Crystal; Case; Method; Isotropic component of the boron-11 hyperfine interaction [MHz]; A_dip(¹¹B) (A∥ = A_iso + 2A_dip) [MHz]; e²qQ/h for ¹¹B [MHz]; Voronoi atomic spin population ρ [electrons]
h-BN; C–Be defect pair (C_{N}–Be_{B}), at the measured lattice, charge +1, spin 1/2, about Cs symmetry, nucleus: B with 2 N at 1.43 to 1.44 Å and 1 C at 1.53 Å, 2.94 Å from the atom with the most spin, mean of 2 alike; DD-PBE0 on HSE06 geometries; 10.2; -1.48; 4.03; -0.001